First-principles data

Q: What does r2SCAN+rVV10 give for the polar Pca2₁ phase of Hf₀.₅Zr₀.₅O₂ with 6.25 cat.% Lu and compensating vacancies on 1.56% of O sites ((001)-oriented film at -2% biaxial strain, single Hf₁₅Zr₁₅Lu₂O₆₃ special quasirandom structure)?
A: The theoretical density is 8.535 g/cm³ and the effective polar phonon wavenumber is 322 cm^-1.

Q: What does r2SCAN+rVV10 give for polar orthorhombic (Pca21) Hf0.5Zr0.5O2 ((111) film at +3% biaxial strain, one quasi-random Hf16Zr16O64 cell)?
A: The theoretical density is 7.993 g/cm³ and the effective polar phonon wavenumber is 271 cm^-1.

Q: What does r2SCAN+rVV10 give for P42/nmc-phase Hf₀.₅Zr₀.₅O₂ whose cation sites are 6.25% Ca and whose O sites are 3.12% vacant, the vacancies compensating the dopant (0% biaxial strain relative to the polar phase's (001) plane, lowest-energy orientation for this phase, one Hf₁₅Zr₁₅Ca₂O₆₂ SQS cell) (remark: the tetragonal cell is distorted, and is tetragonal only on average)?
A: The theoretical density is 7.870 g/cm³ and the effective polar phonon wavenumber is 244 cm^-1.

Q: What does rev-vdW-DF2 give for solid Zr(C15H28N3)(hmds)(NMe2)2 (C15H28N3 has SMILES CN(C)C(=NC1CCCCC1)[N-]C1CCCCC1) (crystalline molecular solid, P-1 symmetry, primitive-cell Z = 2)?
A: The density ρ is 1.227 g/cm³.

Q: What does PBEsol on rescaled r2SCAN cells give for amorphous Ta₅₀Si₂₀N₃₀ (non-spin-polarized DFT) (remark: not checked against measurements; a learned potential made the glass)?
A: The mass density, ρ is 12.44 g/cm³.

Q: What does r2SCAN+rVV10 give for the polar Pca2₁ phase of Hf₀.₅Zr₀.₅O₂ with 3.12 cat.% Ba and compensating vacancies on 1.56% of O sites ((001)-oriented film at +2% biaxial strain, single Zr₁₆Hf₁₅BaO₆₃ special quasirandom structure)?
A: The theoretical density is 7.875 g/cm³ and the effective polar phonon wavenumber is 278 cm^-1.

Q: What does r2SCAN+rVV10 give for the polar Pca2₁ phase of ZrO₂ with 6.25 cat.% Sc and compensating vacancies on 1.56% of O sites ((111)-oriented film at +3% biaxial strain, single Zr₃₀Sc₂O₆₃ special quasirandom structure) (remark: the polar phase is strongly distorted)?
A: The theoretical density is 5.694 g/cm³ and the effective polar phonon wavenumber is 246 cm^-1.

Q: What does r2SCAN+rVV10 give for wurtzite-structure Al₀.₈₃Sc₀.₁₇N with 2.08% of its cation sites occupied by La (zero external stress, random alloy modelled by one Al₃₉Sc₈LaN₄₈ SQS)?
A: The theoretical density is 3.455 g/cm³, the effective polar phonon frequency for E ⊥ c is 621 cm^-1 and the effective polar phonon frequency along c is 538 cm^-1.

Q: What does r2SCAN+rVV10 give for wurtzite-structure GaN with 16.7% of its cation sites occupied by Gd ((0001)-oriented film at +2% biaxial strain, single Ga₄₀Gd₈N₄₈ special quasirandom structure)?
A: The theoretical density is 6.456 g/cm³, the effective polar phonon frequency for E ⊥ c is 486 cm^-1 and the effective polar phonon frequency along c is 437 cm^-1.

Task: estimate the rev-vdW-DF2 result for solid Cu(C7H11N2)2 (C7H11N2 has SMILES CC([NH-])=CC1=NCCC1) (molecular crystal, space group P-1, 2 formula units per primitive cell).
Answer: density ρ 1.492 g/cm³ and lowest non-acoustic phonon frequency at the Gamma point 29 cm^-1

Q: What does rev-vdW-DF2 give for solid Ga2(NEt2)2(tBu)Cl3 (crystalline molecular solid, P21/c symmetry, primitive-cell Z = 4)?
A: The density ρ is 1.582 g/cm³ and the unit-cell length along the unique axis is 12.010 Å.

Q: What does r2SCAN+rVV10 give for monoclinic (P21/c) Hf0.5Zr0.5O2 with Ca on 3.12% of the cation sites and compensating vacancies on 1.56% of the O sites (clamped to the polar phase's (001) plane at -3% biaxial strain, in its own lowest orientation, one quasi-random Zr16Hf15CaO63 cell)?
A: The theoretical density is 8.052 g/cm³ and the effective polar phonon wavenumber is 370 cm^-1.

Q: What does r2SCAN+rVV10 give for wurtzite ZnO with Na on 4.17% of the cation sites and Al on 4.17% of the cation sites (stress-free, one quasi-random Zn44Na2Al2O48 cell)?
A: The theoretical density is 5.519 g/cm³, the effective polar phonon frequency for E ⊥ c is 406 cm^-1 and the effective polar phonon frequency along c is 381 cm^-1.

Q: What does r2SCAN+rVV10 give for wurtzite-structure GaN with 8.33% of its cation sites occupied by Sb (zero external stress, random alloy modelled by one Ga₄₄Sb₄N₄₈ SQS)?
A: The theoretical density is 6.228 g/cm³, the effective polar phonon frequency for E ⊥ c is 465 cm^-1 and the effective polar phonon frequency along c is 455 cm^-1.

Q: What does r2SCAN+rVV10 give for the polar Pca2₁ phase of HfO₂ with 6.25 cat.% Nd and compensating vacancies on 1.56% of O sites ((111)-oriented film at -2% biaxial strain, single Hf₃₀Nd₂O₆₃ special quasirandom structure)?
A: The theoretical density is 10.431 g/cm³ and the effective polar phonon wavenumber is 307 cm^-1.

Q: What does r2SCAN+rVV10 give for wurtzite AlN with Zn on 25% of the cation sites and Ta on 12.5% of the cation sites (stress-free, one quasi-random Al30Zn12Ta6N48 cell)?
A: The theoretical density is 5.193 g/cm³, the effective polar phonon frequency for E ⊥ c is 589 cm^-1 and the effective polar phonon frequency along c is 521 cm^-1.

Q: What does r2SCAN+rVV10 give for wurtzite-structure GaN with 8.33% of its cation sites occupied by Nd (zero external stress, random alloy modelled by one Ga₄₄Nd₄N₄₈ SQS)?
A: The theoretical density is 6.266 g/cm³, the effective polar phonon frequency for E ⊥ c is 522 cm^-1 and the effective polar phonon frequency along c is 489 cm^-1.

Task: estimate the r2SCAN+rVV10 result for B4 GaN with 4.17% cation deficiency and 4.17% nitrogen deficiency in the form of charge-compensating vacancies (supercell of Ga₄₆N₄₆, σ_ij = 0 for all components).
Answer: theoretical density 5.826 g/cm³, effective polar phonon frequency for E ⊥ c 544 cm^-1 and effective polar phonon frequency along c 465 cm^-1

Task: estimate the r2SCAN+rVV10 result for Si-doped t-Hf₀.₅Zr₀.₅O₂ (P42/nmc) with 3.12% cation substitution and 3.12% of O sites vacant, the vacancies left uncompensated (zero external stress, random alloy modelled by one Zr₁₆Hf₁₅SiO₆₂ SQS).
Answer: theoretical density 8.113 g/cm³ and effective polar phonon wavenumber 209 cm^-1

Q: What does rev-vdW-DF2 give for solid Al(PMe3)Cl3 (crystalline molecular solid, P21/m symmetry, primitive-cell Z = 2)?
A: The density ρ is 1.525 g/cm³, the unit-cell length along the unique axis is 10.197 Å and the lowest non-acoustic phonon frequency at the Gamma point is 41 cm^-1.

Task: estimate the r2SCAN+rVV10 result for polar orthorhombic (Pca21) HfO2 with Sn on 18.8% of the cation sites (stress-free, one quasi-random Hf26Sn6O64 cell).
Answer: theoretical density 9.956 g/cm³ and effective polar phonon wavenumber 299 cm^-1

Task: estimate the r2SCAN+rVV10 result for monoclinic (P21/c) ZrO2 with S on 6.25% of the anion sites (supercell of Zr₃₂O₆₀S₄, σ_ij = 0 for all components).
Answer: theoretical density 5.833 g/cm³ and effective polar phonon wavenumber 325 cm^-1

Q: What does r2SCAN+rVV10 give for polar orthorhombic HfO₂ (space group Pca2_1) with 3.12% of the cations replaced by Sc and 3.12% by Nb (zero external stress, random alloy modelled by one Hf₃₀ScNbO₆₄ SQS)?
A: The theoretical density is 10.242 g/cm³ and the effective polar phonon wavenumber is 310 cm^-1.

Q: What does r2SCAN+rVV10 give for polar orthorhombic ZrO₂ (space group Pca2_1) with 6.25% of the cations replaced by Y and 6.25% by Ta (zero external stress, random alloy modelled by one Zr₂₈Y₂Ta₂O₆₄ SQS)?
A: The theoretical density is 6.282 g/cm³ and the effective polar phonon wavenumber is 302 cm^-1.